DFT results

low quartz (silicon(IV) oxide), Be at the Si position, overall spin moment 1 μB when the defect charge is -1, 0 μB when it is -2 by HISS (remark: such values missed their lab check) => E_rel (q = -1, from the q = -2 geometry) 1.28 eV, Huang–Rhys S of the final charge state -1 after a vertical transition at the geometry of charge state -2 30, effective mode energy in charge state -1, one-dimensional -1/-2 configuration coordinate 34 meV, E_rel (q = -2, from the q = -1 geometry) 1.90 eV, Huang–Rhys S of the final charge state -2 after a vertical transition at the geometry of charge state -1 42, effective mode energy in charge state -2, one-dimensional -1/-2 configuration coordinate 40 meV
TaCl5 adsorbed on a bare amorphous InGaZnO4 slab, coverage 0.86 × 10¹⁴ cm⁻², molecular state by r²SCAN+rVV10 (remark: partly dissociated, with a bond stretched by over 18%; one small patch, and a learned potential made the glass; a bond of the surface opens) => Q_Bader(adsorbate), net -0.11 e, adsorption-induced vacuum level shift 0.19 eV
an isolated pair of neutral Si and Bi atoms, lowest electronic state found, relative to the separate atoms by scalar-relativistic ωB97M-V (remark: not checked against measurements; lacks spin-orbit coupling, which matters here) => pair potential V(r) at r = 1.6 Å 10.66 eV, pair potential V(r) at r = 1.8 Å 2.666 eV, pair potential V(r) at r = 2 Å -0.859 eV, pair potential V(r) at r = 2.2 Å -2.084 eV
amorphous Ta2O5 film surface with an areal OH density of 4.7/nm², tetrakis(dimethylamido)hafnium adsorbed on a full inhibitor layer of butylphosphonic acid (bound by BuPO3H2 + OH* → PC4H10O3* + H2O; 4.7 per nm²), 1.27 nm² supercell, gas pressure 10 Pa by transition-state theory on HSE06-D3(BJ)//r²SCAN+rVV10 (remark: not checked against measurements; one patch of a glass that a learned potential made; the slab has a lower form; with estimated vibrations) => log10 of the equilibrium site occupancy (fraction of sites) by the intact molecule at 250 °C, neglecting reactions -9.2
amorphous In-Ga-Zn-O (In:Ga:Zn = 10:1:1), In atom (with a share of the trapped electrons; neighbours O at 2.16, 2.23, 2.33 and 2.64 Å; nearest metal In at 3.03 Å; 3.27 Å from the defect) at an O vacancy holding one H (charge -1; as H on metal; the missing O was bonded to 2 In and 1 Ga; nearest metals Ga at 2.0 Å, In at 2.7 Å, In at 3.0 Å, In at 3.1 Å and In at 3.4 Å) by HSE06 on r²SCAN geometries (remark: such values missed their lab check, which had only other elements; a learned potential made the glass; it may ionize in a larger cell; metals trap two of the electrons, and in HSE06 such forms are almost never as stable as charge +1; includes a lasting rearrangement of the glass) => nuclear quadrupole interaction constant C_Q(¹¹⁵In) -200 MHz, ηQ 0.36
isolated W adatom on Mo(110) with 0.25 ML of W substituted into the surface layer by transition-state theory on PBEsol with r²SCAN+rVV10's prefactor (remark: not checked against measurements; the added element's arrangement is assumed) => k_hop per path along the easiest direction (T = 25 °C) 0.055 s⁻¹, k_hop per path along the easiest direction (T = 100 °C) 27 s⁻¹, k_hop per path along the easiest direction (T = 250 °C) 33000 s⁻¹, k_hop per path along the easiest direction (T = 400 °C) 1.6e+06 s⁻¹
cubic palladium (Pd) [Fm-3m, cubic], S–vacancy complex, vacancies in thermal equilibrium, H2S and H2 partial pressures of 1 bar each, neglecting compound formation by PBEsol on rescaled r²SCAN geometries (remark: not checked against measurements; run without spin, though r2SCAN would give the crystal moments) => common logarithm of the equilibrium S-to-host atom ratio in solid solution at 100 °C -2.2
gas-phase dissociative ionization e⁻ + BMe3(NCMe) → BMe2(NCMe) + CH3⁺ + 2 e⁻, NCMe: acetonitrile by ωB97M-V//ωB97X-D3(BJ) (remark: not checked against measurements) => thermochemical onset at 0 K 12.41 eV
gallium mononitride (GaN), Ni interstitial defect, charge state +1, total spin 1/2, point group approx. Cs by r²SCAN on HSE06 geometries => total spin-up minus spin-down population of the Ga atoms 0.01 electrons, total spin-up minus spin-down population of the N atoms 0.20 electrons, total spin-up minus spin-down population of the Ni atoms 0.79 electrons
gaseous SiMe3(vinyl), name: vinyltrimethylsilane by PBE0-D3(BJ)//ωB97X-D3(BJ) (remark: not checked against measurements) => VIE 9.43 eV, IP_ad 8.90 eV
amorphous indium zinc oxide with an atomic In:Zn ratio of 1:2, O atom (bonded to 4 In; 3.50 Å from the defect) at interstitial H (charge -1; as a hydroxyl; nearest metals Zn at 2.4 Å, In at 2.4 Å, In at 2.8 Å, Zn at 3.0 Å and In at 3.0 Å) by DFT (r2SCAN) (remark: such values missed their lab check; a learned potential made the glass; it may ionize in a larger cell; metals trap two of the electrons, and in HSE06 such forms are almost never as stable as charge +1) => ¹⁷O C_Q -2.29 MHz, ηQ 0.11
a free-standing (-201) film of 6 cation layers cut from β (C2/m) Ga2O3, indexed on a 12.2 × 3.0 × 5.8 Å cell, 2×1 cell, with 2 H2O taken up on each face per 45 Å² cell by r²SCAN+rVV10 (remark: not checked against measurements) => surface stress component parallel to the 6.08 Å lattice vector (positive = tensile) 0.16 N/m, τ⊥ (surface stress normal to the 6.08 Å cell edge, tension positive) 0.43 N/m, shear surface stress along the 6.08 Å cell edge (absolute value) 0.01 N/m